We ran PBE on Au<sub>5</sub>VMg<sub>2</sub>B<sub>2</sub> [P4/mbm] and found that its average volume per atom is 15.6 Å³/atom.
We ran PET-OMAD-S (machine-learned potential) on Au3In2 [P-3m1] and found that its ΔH<sub>f</sub> is -0.17 eV per atom.